First-principles data

At the r²SCAN level, GaNi3Sc3 in Cmcm, orthorhombic shows a maximum ρλ over the transport axes of 30.1 ×10⁻¹⁶ Ω m².
According to HSE, C44H22F4N4 in P-1, triclinic has a theoretical energy band gap of 0.8 eV.
According to r²SCAN, Cs2BrClF8 in Immm has an average atomic basin volume of cesium from Bader analysis of 34.7 Å^3, an average atomic basin volume of bromine from Bader analysis of 20.1 Å^3, an average atomic basin volume of chlorine from Bader analysis of 13.6 Å^3 and an average atomic basin volume of fluorine from Bader analysis of 15.5 Å^3.
According to r2SCAN+U, Li3Ni2O6Ru in C2/m, monoclinic has an E_f of -1.7 eV per atom.
At the r²SCAN level, LaMgN3 in P-1, triclinic shows a closest N–N contact distance of 1.23 Å, a first-neighbor distance r(Mg–N) of 2.18 Å and a first-neighbor distance r(La–N) of 2.42 Å.
According to r²SCAN, B6Ba3Rh8 in Fmmm, orthorhombic has a number of 5p electrons per barium atom in filled states of 5.9, a normalized first moment of the occupied Ba 5p projected density of states about EF of -13.24 eV, a number of 4d electrons per rhodium atom in filled states of 8.3, a normalized first moment of the occupied Rh 4d projected density of states about EF of -3.01 eV, a number of 2p electrons per boron atom in filled states of 2.4 and a normalized first moment of the occupied B 2p projected density of states about EF of -3.82 eV.
According to r²SCAN, HfTi2V in P4/mmm, tetragonal has a color coordinate L* of 75, a CIELAB a* of 1, a b* (CIELAB color) of 0.00 and a chroma (C*ab) of 1.
At the r²SCAN level, Au4MgSc in C2/m, monoclinic shows a N(EF) of 0.40 per eV per atom.
At the r²SCAN level, Ge4Pd3Pt in Pm, monoclinic shows a maximum ρλ over the transport axes of 21.1 ×10⁻¹⁶ Ω m².
At the r2SCAN+rVV10 level, Ba3I2Tl in Immm, orthorhombic shows a volume-normalized absorption cross section of a small nanosphere in water (400–700 nm) of 25 μm²/μm³ and a volume-normalized absorption cross section of a small nanosphere in water (700–1350 nm) of 12 μm²/μm³.
At the r2SCAN+U+rVV10 level, Cl4I2K2Mo in C2/m, monoclinic shows an abs(m_spin) on Mo (SOC) of 1.44 μ_B.
According to r2SCAN+rVV10, ordered Cs2AgAs0.5P0.5 in Amm2, orthorhombic has a ΔE_hull of 0.0 meV per atom, an E_coh of 2.47 eV per atom and a density of 5.11 g/cm³.